Crystal & Space group & System & Theory & Remark & Result \\
\hline
Pd$_3$In & Pm-3m, no. 221 & - & revPBE & - & average volume per atom 16.9 A^3/atom \\
Mg$_3$ZnO$_4$ & Cmmm, no. 65 & -0.8% uniaxial deformation along [010] & WC & doubtful & directionally averaged hole effective mass (harmonic mean) 1.537 m₀ \\
Ga$_2$AlSb$_3$ & Imm2, no. 44 & +1% uniaxial deformation along [100] & r2SCAN+D3(BJ) & - & calculated E$_g$^dir 0.532 eV \\
Sn$_2$AlBiO$_6$ & Fm-3m, no. 225 & - & SevenNet-l3i5 (machine-learned potential) & without LO-TO splitting & highest-frequency Γ mode without LO–TO splitting 680 cm^-1 \\
VMn$_2$Co$_6$Pd$_3$ & R-3m, no. 166 & - & DFT-PBE & - & average volume per atom 12.5 A^3/atom \\
ZnAl & R-3m & +2% biaxial strain in the (0001) plane & DFT-PBE & - & average volume per atom 16.2 A^3/atom \\
ScSbGe2Te2 & P4mm & +1% biaxial strain in the (001) plane, other dimensions held & DFT-PBEsol & - & elastic strain energy 2.164 meV/atom; mean in-plane stress (negative in compression) 1.511 GPa \\
Ti$_6$GaPb & P-6m2, no. 187 & +2% uniaxial deformation along [11-20] & DFT-r2SCAN & doubtful & density of states within about 0.2 eV of the Fermi energy 0.762 states/eV per atom \\
TaNbAl$_6$ & P4/mmm, no. 123 & -1% (001) biaxial strain & MACE-MPA-0 (machine-learned potential) & - & average volume per atom 15.1 A^3/atom \\
L21 TiFe$_2$Sn & - & - & DFT-PBEsol & - & density of states within about 0.2 eV of the Fermi energy 0.267 states/eV per atom; average electron speed at the Fermi level 1.546 10⁵ m/s \\
WTi$_4$C$_5$ & R-3m, no. 166 & +2.4% uniaxial deformation along [0001] & DFT-PBE & - & unit-cell edge length a 3.049 Å; lattice constant c 38.63 Å; volumetric mass density 6.972 g/cc; mean nearest-neighbour (NN) spacing 2.172 Å; minimum distance from Ti to its nearest neighbors 2.163 Å; longest Ti bond length in the first coordination shell 2.198 Å \\
TaNbP2 & C2 & C2 order & DFT-PBEsol & - & volumetric mass density 8.998 g/cc; mean nearest-neighbour (NN) spacing 2.512 Å; unit-cell edge length a 4.691 Å; length of lattice vector b 11.27 Å; lattice constant c 9.377 Å; conventional unit cell angle β 90.00 deg \\
In5PSb4 & R3m & - & DFT-PBE & - & average volume per atom 34.4 A^3/atom \\
ZnTe & - & -0.8% (001) biaxial strain & bond-order (force field) & - & elastic strain energy 0.749 meV/atom; mean in-plane stress (negative in compression) -0.556 GPa \\
Li$_2$FeO$_3$ & C2/m, no. 12 & +2% biaxial strain in (001), no Poisson relaxation & DFT-PBEsol & - & net magnetization 0.33 μB/atom \\
Ni2AuIn3 & Cccm & at 2.5 GPa & DFT-PBEsol & - & average volume per atom 18.2 A^3/atom \\
WMoP2F2 & P-6m2, hexagonal & - & PBE+D3(BJ) & - & volumetric mass density 7.197 g/cc; mean nearest-neighbour (NN) spacing 2.404 Å; unit-cell edge length a 2.805 Å; lattice constant c 12.86 Å; average F-site bond length (3 nearest neighbors) 2.298 Å \\
Be$_2$Zn$_3$SeTe$_4$ & Imm2, no. 44 & - & revPBE+D3 & - & calculated E$_{gap}$ 1.92 eV \\
W2Mo2Te5SSe2 & Cm & - & rVV10 & - & average volume per atom 24.3 A^3/atom \\
In$_2$Ga$_2$SeTe$_3$ & Fmm2, no. 42 & - & MACE-MPA-0 (machine-learned potential) & - & wavenumber of the lowest-lying optical phonon at the Brillouin zone centre (negative if imaginary) -52.91 cm^-1 \\
ZrGeO$_4$ & Pmn2$_1$, no. 31 & +1.5% (100) biaxial strain & MS2 & - & directionally averaged hole effective mass (harmonic mean) 1.891 m₀; elastic strain energy 5.387 meV/atom; mean in-plane stress (negative in compression) 5.314 GPa \\
HfTi$_6$N$_7$ & I4/mmm, no. 139 & -2% (001) biaxial strain & DFT-r2SCAN & - & calculated E$_{gap}$ 0.00 eV \\
PTeAsSe$_2$ & - & 2D sheet, in-plane uniaxial ε = +3%, ⊥ shortest lattice translation & PW91 & doubtful & CBM depth below vacuum 4.43 eV \\
ScInO$_3$ & R3c, no. 161 & - & DFT (LDA) & - & enthalpy of formation -2.84 eV atom⁻¹ \\